Simulation summary

| Formula | System | Method | Remark | C_Q(¹¹⁵In) [MHz] |
|---|---|---|---|---|
| am-InGaZnO4 | In atom (bonded to 6 O; 2.54 Å from the defect) at interstitial H (charge -1; as a hydroxyl; nearest metals Zn at 2.1 Å, Ga at 2.4 Å, In at 2.5 Å, Zn at 2.6 Å and Zn at 2.7 Å) | LAK on r2SCAN geometries | such values missed their lab check, which had only other elements; a learned potential made the glass; metals trap two of the electrons, and in HSE06 such forms are almost never as stable as charge +1; includes a lasting rearrangement of the glass | -259 |